formula  method  remark  log10 of the forward rate coefficient in s⁻¹ per surface site at 200 °C, for unit coverages of the reactants  log10 of the forward rate coefficient in s⁻¹ per surface site at 300 °C, for unit coverages of the reactants  log10 of the forward rate coefficient in s⁻¹ per surface site at 400 °C, for unit coverages of the reactants  log₁₀(k_−1/s⁻¹), reverse step, per site with θ = 1 for each reacting adsorbate, T = 300 °C
the reaction WCl5* + H* → WCl4* + HCl* on W(110)  harmonic transition-state theory on RPBE//rev-vdW-DF2  the barrier may be far too high, as the path may not begin at the reactant's lowest pose; only an estimate, as no saddle converged  -8.7  -4.4  -1.4  6.9